Simulation summary

[r2SCAN meta-GGA] Pt2Pd9Mn [No. 123]: mean Bader basin volume V_Bader of Mn = 10.7 Å3, mean Bader basin volume V_Bader of Pd = 15.0 Å3, mean Bader basin volume V_Bader of Pt = 17.0 Å3
[r2SCAN meta-GGA] Pt3IrSc4 [No. 47]: ħω_p = 6.50 eV, Fermi-surface rms average of v_F = 7.63 ×10⁵ m/s, resistivity–mean free path product (ρλ) = 9.21 ×10⁻¹⁶ Ω m², minimum plasma frequency = 5.79 eV, largest principal value of ω_p = 6.90 eV, ρλ product along the best axis = 8.26 ×10⁻¹⁶ Ω m²
[r2SCAN meta-GGA] MoWMg2O6 [No. 1]: average on-site plus induced spin moment μ_s per W = 0.84 Bohr magnetons, average on-site plus induced spin moment μ_s per Mo = 2.74 Bohr magnetons
[r2SCAN meta-GGA] SnAuCa4N2 [No. 38]: E_form = -0.9 eV/atom